{"compound": "ordered Rb0.5Li0.5O", "space_group": "P6_3/mmc", "method": "r²SCAN-L", "electron band mass [m_e]": 0.49}
{"compound": "MoReS3Te", "space_group": "P3m1", "method": "PBEsol+SOC", "calculated energy band gap [eV]": 0.0}
{"compound": "Ti4C5", "space_group": "I4/m", "method": "PBEsol", "atomic volume [Å³/atom]": 11}
{"compound": "VIr5", "space_group": "P4/mmm", "system": "using the VPt5 cell parameters", "method": "TM", "average DOS within approximately ±0.2 eV of the Fermi level [states/eV per atom]": 0.947}